First-principles data

When Na3CePr2S6 in C2/m is calculated with r2SCAN+rVV10, the magnetic moment at the cerium sites with the 4f moments of praseodymium omitted is 0.99 Bohr magnetons.